First-principles data

DD-PBE0 on HSE06 geometries gives a cobalt-for-zirconium substitution (Co<sub>Zr</sub>) in monoclinic ZrO<sub>2</sub> (q = -2, S = 3/2, approximately C1 symmetry) a N↑ − N↓ summed over all Co atoms of 2.75 electrons, a N↑ − N↓ summed over all O atoms of 0.23 electrons and a N↑ − N↓ summed over all Zr atoms of 0.02 electrons. DD-PBE0 on HSE06 geometries gives a cobalt-for-titanium substitution (Co<sub>Ti</sub>) in anatase TiO<sub>2</sub> (q = +2, S = 3/2, approximately C1 symmetry) (remark: a lower, rearranged state exists) a N↑ − N↓ summed over all Co atoms of 1.02 electrons, a N↑ − N↓ summed over all O atoms of 2.04 electrons and a N↑ − N↓ summed over all Ti atoms of -0.06 electrons.